Calculated properties

A neutral Co vacancy in Rh7Co2 in P-31m (27-atom cell, Rh-rich) was studied in r2SCAN (remark: not the ground state), where its formation energy equals 2.0 eV.
AlCo$_2$Zr$_2$ in Immm was studied in PBEsol, where its volume equals 16 Å³/atom.
Te substituting for S (site 2 of 2) in Y4AgSeS2 in P2/m (1 in 8) was studied in SevenNet-0 (machine-learned potential), where its substitution energy equals 1.4 eV.
A neutral Zr-on-Nb antisite in Zr4NbN4 in I4/m (36-atom cell, from the pure elements) was studied in HSE06 (remark: doubtful: it includes the strain energy of another functional's geometry), where its formation energy equals -0.6 eV.
Within PBEsol, CGd$_3$I$_3$ in P2$_1$/m is found to have a lattice constant a of 8.568 Å, a lattice constant b of 3.881 Å and a lattice constant c of 11.63 Å.
In$_2$Ta$_3$Ti$_3$ in I4mm was studied in HSE06, where its calculated band gap equals 0.0 eV.
Within r2SCAN, neutral V$_{\mathrm{Ca}}$ in CaFeO$_5$Sb in C2/c (supercell size: 32 atoms, reference: pure elements) is found to have a formation energy of 9.2 eV.
LaAlGeO5 in C2/c was studied in PBEsol, where its mean electron effective mass equals 0.40 m_e.